DFT results

When the reaction Si2Cl6 → Si(SiCl3)Cl2* + Cl* at a full inhibitor layer of butanethiol (bound by BuSH → C4H9S* + ½ H2; 6.1 per nm²), less one molecule per cell, on clean (110) facet of W (1.48 nm² slab cell, gas phase at 10 Pa) is calculated with transition-state theory on r²SCAN+rVV10 (remark: not checked against measurements; from a constrained structure, not a true saddle; other bonds change too; the reference layer relaxed to a lower form; the top may be a constrained point on the way into the layer; with estimated vibrations), the log10 k_r (reverse reaction, k_r in s⁻¹) at 400 °C is 5.3. We ran transition-state theory on r²SCAN+rVV10 on the reaction Ru(tmm)(CO)3 → RuC7H6O3* (in which the surface's O-H bond parts; Ru(tmm)(CO)3 = tricarbonyl(trimethylenemethane)ruthenium) on m-HfO2(-111) with surface hydroxyls present as bridging OH (2.3 nm⁻²) and terminal OH (2.3 nm⁻²) (1.31 nm² slab cell, gas phase at 10 Pa) (remark: this method missed its lab check on sticking probabilities; the product can fall back, so it assumes a further step that takes 1 s) and found that its log10(net TOF / s⁻¹) at 150 °C, without competing reactions is -3.6, its log10(net TOF / s⁻¹) at 250 °C, without competing reactions is -5.9, its log10(net TOF / s⁻¹) at 350 °C, without competing reactions is -7.4 and its log10(net TOF / s⁻¹) at 450 °C, without competing reactions is -8.4. When the reaction Mo(CO)2(NO)* + H2 → Mo(CO)(NO)(H2)* + CO (with further changes of bonds, with the co-reactant's H-H bond parted) on hydroxylated monoclinic ZrO2(-111), with 4.5 bridging OH per nm², carrying the product of O-H* + Mo(MeCp)(CO)2(NO) → O-Mo(CO)2(NO)* + MeCpH (1.33 nm² surface unit cell) is calculated with ωB97M-V//r²SCAN+rVV10 (remark: not checked against measurements; other bonds change too; the reference surface relaxed to a lower form), the overall reaction energy, separated reactants to separated products is 0.78 eV and the reaction energy for desorption of the gaseous product is 0.20 eV. We ran transition-state theory on rev-vdW-DF2//r²SCAN+rVV10 on tricarbonyl(trimethylenemethane)ruthenium adsorbed on a full inhibitor layer of 1-hexene (bound by BuCHCH2 → C6H11* + ½ H2; 2.7 per nm²) on clean (111) facet of Cu (1.48 nm² slab cell, gas phase at 10 Pa) (remark: not checked against measurements; with estimated vibrations) and found that its log10 of the fractional coverage of physisorbed or chemisorbed intact molecules in equilibrium with the gas at 250 °C, not counting reactions is -8.4. When the reaction Mo(PhEt)2 → Mo(PhEt)* + PhEt (Mo(PhEt)2 = bis(ethylbenzene)molybdenum) on chlorine-functionalized SiO2(101) in the α-cristobalite phase with 4.9 Cl per nm² (1.63 nm² slab cell, gas phase at 10 Pa) is calculated with transition-state theory on HSE06-D3(BJ)//r²SCAN+rVV10 (remark: r2SCAN+rVV10 missed its lab check on sticking probabilities; a higher saddle may lie on the way; a lower path may exist; an upper limit), the log10(net TOF / s⁻¹) at 150 °C, without competing reactions is -23.3, the log10(net TOF / s⁻¹) at 250 °C, without competing reactions is -19.0, the log10(net TOF / s⁻¹) at 350 °C, without competing reactions is -16.0 and the log10(net TOF / s⁻¹) at 450 °C, without competing reactions is -13.9. When HfCl4 adsorbed on a full inhibitor layer of CF3C2H4SH (bound by CF3C2H4SH → C3H4SF3* + ½ H2; 5.7 per nm²) on clean (0001) facet of Ru (1.57 nm² surface unit cell) is calculated with rev-vdW-DF2//r²SCAN+rVV10 (remark: not checked against measurements), the E_ads of the molecule (negative = bound) is -0.25 eV. We ran optB88-vdW//r²SCAN+rVV10 on MoCl5 adsorbed on a-Al2O3 (F coverage: 7.2 nm⁻²) (1.11 nm² surface unit cell) (remark: not checked against measurements; includes a rearrangement of the surface; one patch of a glass that a learned potential made; the adsorbed molecule has a nearly broken bond; the slab has a lower form) and found that its E_ads of the molecule (negative = bound) is -1.62 eV. When the reaction [C12H28NSi]* + Ru(EtCp)2 → EtCp* + [C12H28NSi]Ru(EtCp)* (Ru(EtCp)2 = bis(ethylcyclopentadienyl)ruthenium) at a full inhibitor layer of (dimethylamino)dimethyl(octyl)silane (bound by SiMe2(nOct)(NMe2) → SiC12H28N* + ½ H2; 1.1 per nm²) on clean TiN(100) (1.78 nm² slab cell, gas phase at 10 Pa) is calculated with transition-state theory on r²SCAN+rVV10 (remark: not checked against measurements; from a constrained structure, not a true saddle; its electronic state is in doubt; the final products' energy is unknown; with estimated vibrations), the log10(net TOF / s⁻¹) at 150 °C, without competing reactions is -56.9, the log10(net TOF / s⁻¹) at 250 °C, without competing reactions is -46.2 and the log10(net TOF / s⁻¹) at 350 °C, without competing reactions is -38.9.